Computed values

| formula | symmetry | functional | remark | energy of formation [eV per atom] |
|---|---|---|---|---|
| WPd7Pt | Imm2 | PBEsol | - | -0.16 |
| TaW2MoSe8 | Cm | OFR2 | doubtful: it includes the strain energy of another functional's geometry | -0.70 |
| BaIrGe | P213 | PBEsol | - | -0.55 |
| Lu4S3O4 | Amm2 | SCAN | doubtful: it includes the strain energy of another functional's geometry | -3.12 |
| MgSn2O3 | C2/m | r²SCAN | - | -1.79 |
| TiTa2Nb3Ge3 | R3 | HSE06 | - | -0.06 |
| Zn2Cd2SSeTe2 | Amm2 | r²SCAN | doubtful: it includes the strain energy of another functional's geometry | -0.65 |
| Y4Ag4SeS3Te4 | Pm | MACE-MPA-0 (machine-learned potential) | - | -1.16 |
| Ta2NbAg6 | R-3m | r²SCAN | - | 0.32 |
| InGa4N2As3 | R3m | N12 | doubtful: it includes the strain energy of another functional's geometry | 0.06 |
| NiTi2O5 | Cmcm | r2SCAN+rVV10 | doubtful: it includes the strain energy of another functional's geometry | -2.81 |
| Co3AuSn2 | P-3m1 | r2SCAN+rVV10 | doubtful: it includes the strain energy of another functional's geometry | 0.17 |